Task: estimate the GGA-PBEsol result for the band of the bend of OH bonded to Hf (mixed with the torsion of OH bonded to Si; one mode per cell) at the reacting site after the step Hf-O-H* + AlMe3 → Hf-O-AlMe2* + CH4 (earlier: HfCl4 binds at O-H and loses Cl as HCl, then H2O replaces the grafted group's Cl with OH, releasing HCl (three times)) on Q³ α-cristobalite SiO₂(101) surface (4.9 SiOH nm⁻²) (1.6 nm² per periodic cell) (remark: not checked against measurements; the product may have lower forms; less sure, as it couples to atoms that were held; rough, from few k-points).
Answer: I_IR per cell (in-plane, x + y) 71 km/mol

Task: estimate the GGA-PBEsol result for the band of the twist of CH2 bonded to two C (mixed with the twist of CH2 bonded to C and Si; one mode per cell) at the reacting site after the step N-H* + Si(nPr)(OMe)3 → N-Si(nPr)(OMe)2* + MeOH on β-Si₃N₄(0001) with NH₂ and NH coverages of 6.0 and 6.0 nm⁻² (1.5 nm² per periodic cell) (remark: not checked against measurements; the product may have lower forms; rough, from few k-points).
Answer: I_IR per cell (in-plane, x + y) 0.7 km/mol

Task: estimate the GGA-PBEsol result for the band of the Si-H stretch of SiH bonded to Ge and two Si (one mode per cell) at the reacting site after the step Ge2H6(g) → Ge2H5* + H* (at the two atoms of one dimer (bare Si and bare Ge)) on bare Si(001)-2×1 (2.4 nm² per periodic cell) (remark: not checked against measurements; the product may have lower forms).
Answer: IR intensity per cell with the field normal to the surface 11 km/mol

Q: What does rev-vdW-DF2 give for the band of the Hf-Cl stretch of Cl bonded to Hf (one mode per cell) at the reacting site after the step O-H* + O-HfCl3* → (O)2HfCl2* + HCl (earlier: HfCl4 binds at O-H and loses Cl as HCl) on amorphous InGaZnO₄ surface carrying 6.9 × 10¹⁴ OH/cm² (1.2 nm² per periodic cell) (remark: not checked against measurements; one small patch, and a learned potential made the glass; the product may have lower forms; less sure, as it couples to atoms that were held)?
A: The IR intensity per cell with the field normal to the surface is 2.6 km/mol.